Calculated properties

formula  symmetry  case  functional  remark  isotropic ²⁹Si hyperfine parameter A$_{iso}$ [MHz]  silicon-29 dipolar hyperfine coupling constant (A∥ − A$_{iso}$)/2 [MHz]
4H-SiC  P6$_{3}$mc  nearest-neighbor Cl$_{\mathrm{C}}$–C$_{\mathrm{Si}}$ pair, 4H polytype, charge 0, spin 1/2, on the hexagonal site of C and the quasi-cubic site of Si, about Cs symmetry, nucleus: Si with 4 C at 1.88 to 1.91 Å and 1 Si at 2.65 Å, 2.65 Å from the atom with the most spin, mean of 2 alike  HSE06 hybrid DFT  the isotropic part lacks core polarization  -20.6  -1.24
β-Si$_{3}$N$_{4}$  -  nearest-neighbor O$_{\mathrm{i}}$–Hf$_{\mathrm{Si}}$ pair, charge -1, spin 1/2, about C1 symmetry, nucleus: Si with 4 N at 1.76 to 1.85 Å and 1 O at 1.79 Å, 1.79 Å from the atom with the most spin  DD-PBE0 on HSE06 geometries  this charge is never the stable one; the isotropic part lacks core polarization  28.1  -1.20